DFT results

Crystal, Case, Theory, Remark, Result
"near-interfacial V_O defect with one S atom added, a-HfO2 on a-InGaZnO4", "z = 0.8 Å into amorphous InGaZnO4, with z = 0 at interface 1", DFT-HSE06, one site in one model; a nearby site is lower; a lower state of another sort isn't counted; includes a wider rearrangement of the stack; a lower structure may be missing; the passivant doesn't stay bonded at the defect; not checked against measurements, "passivation reaction energy (negative if exothermic) exchanging atoms with orthorhombic S8 (Fermi level at mid-gap of amorphous InGaZnO4) -1.62 eV; energy of the passivation reaction with H2S that releases H2 (negative = exothermic), EF at midgap of amorphous InGaZnO4 -1.20 eV"
a shorted capacitor of tetragonal (P4mm) PbTiO3 (001) between VO2-ended SrVO3(001) electrodes, "17 cation planes thick, ending in PbO, cubic perovskite SrVO3 strained to fit the film, abrupt single-domain model", r²SCAN+rVV10, "this method missed its lab check; carriers spilled into the film in r2SCAN+rVV10, so barriers and fields reflect a pinned band edge, not the interface; includes any change in the interface's bonding", "ferroelectric modulation of the electron barrier height (polarisation away from minus towards the electrode) 1.15 eV; electron barrier for polarization away from the electrode minus that for polarization toward it, with the difference scaled to a thick film 1.47 eV; λ_eff 0.071 Å"
"amorphous MoO3, OH coverage 4.1 nm⁻² (native MoOx model)", "full inhibitor layer of aniline (bound by aniline + OH* → C6H6N* + H2O), grafting density 2.7 molecules/nm², 1.46 nm² simulation cell", r²SCAN+rVV10, one patch of a glass that a learned potential made; this layer may not form, "largest opening diameter after removal of the most weakly bound molecule 5.6 Å; van der Waals surface coverage 0.70; largest gap diameter 3.8 Å; mean molecular height above the surface, measured to the topmost atom 3.8 Å"
HfO2 (Pca2₁) doped with Si at 6.25% of the cation sublattice, "mechanically free, single Hf30Si2O64 SQS, monodomain, long axis as 1, polarization as 3, sign of P taken from the fluorite reference", DFT-r2SCAN, "not checked against measurements; uncertain, as one strain is very soft", d33 -4.0 pm/V; d31 -11.2 pm/V; d32 0.6 pm/V; d15 -22.2 pm/V; d24 7.3 pm/V
"P21/c ZrO2 with 6.25% of the cations replaced by Pr, charge-balanced by O vacancies at 1.56% site concentration", "stress-free, Zr30Pr2O63 SQS supercell, one configuration", r²SCAN+rVV10, -, "average clamped static dielectric constant 20.3; ε_min^S (static, smallest principal value) 16.8; middle eigenvalue of the static dielectric tensor at fixed strain 21.4; greatest principal value of the static relative permittivity tensor at zero strain change 22.8"
methyl-functionalized amorphous SiO2 (model of SiOCH) with 2.8 Si-CH3/nm² and 1.4 OH/nm², "reaction [C6H14Si]H* + RuO4 → [C6H14Si]ORuO2(OH)* at a full inhibitor layer of butyl(dimethylamino)dimethylsilane (bound by SiMe2(nBu)(NMe2) + H* → SiC6H15* + C2H7N; 0.7 per nm²), slab cell with a surface area of 1.45 nm²", optB88-vdW//r²SCAN+rVV10, not checked against measurements; one patch of a glass that a learned potential made; the slab may have a lower form, "TS energy relative to separated reactants 0.53 eV; activation barrier from the adsorbed state 1.09 eV; reaction energy to the adsorbed products, relative to the separated reactants -1.13 eV"
brookite TiO2 with 1 Ca substituting for Ti and 1 O vacancy per 16 formula units, "most stable arrangement identified, cell fully relaxed at 0 GPa", HSE06 on r²SCAN+rVV10 geometries, the same calculation in r2SCAN+rVV10 missed its lab check; the rutile cell can't hold a distortion that may lower it; these methods wrongly put other TiO2 phases below rutile; the brookite cell's phonons weren't tested, total energy referenced to the rutile polymorph -72.4 meV per formula unit
Hf0.5Zr0.5O2 (Pca2₁) doped with Ti at 6.25% of the cation sublattice, "(001) film, in-plane biaxial strain 0%, a single quasi-random Hf15Zr15Ti2O64 configuration, best (lowest) unconstrained path found for reversing P in 32 f.u.", HSE06 on r²SCAN+rVV10 geometries, -, calculated VBM–CBM gap (at the transition state) 4.7 eV